Computed values

Q: What does PBEsol ΔSCF on r2SCAN+rVV10 geometries give for a surface Ru atom (bonded to 6 Al and 4 Ru, and to O of the adsorbate; 0.1 Å above the adsorbate-free surface's top heavy atom; one of 2 alike) beside reacted W(CO)6 (split into C4O4W (on Al and Ru) and 2 × CO (on Ru)) on clean RuAl(110) (coverage 1.00 per nm²) (remark: its lab check passed, but had no case like this; other products may be lower)?
A: The Ru 3d5/2 binding energy shift relative to the substrate peak is 0.00 eV.

Q: What does RPBE on r2SCAN+rVV10 geometries give for a polar Pca2_1 Hf0.5Zr0.5O2(111) slab between the (0001) faces of two ruthenium electrodes shorted together (6 cation planes thick, ordered alloy, hcp Ru strained to fit the film, abrupt single-domain model, polarization counted from cubic fluorite, with 1/2 H added for each outermost cation at its top interface, at the top electrode) (remark: the same calculation in r2SCAN+rVV10 missed its lab check; includes any change in the interface's bonding)?
A: The change in electron Schottky barrier height on polarization reversal (P away from minus toward the electrode) is -0.04 eV.